| Crystal | Symmetry | Case | Theory | Result |
|---|---|---|---|---|
| CaY2O4 (100) | #62 | half a plane of Ca termination above O, O, Y, YO, O, O, YO, Y, O, O, 2 Ca and O, from the bulk band edges | r²SCAN | electron affinity (EA) 0.39 eV |
| BaWO4-II (010) | - | half a plane of O termination above half a plane of O, O, O, BaW, half a plane of O and O, from the bulk band edges | HSE | VBM depth below vacuum 7.56 eV |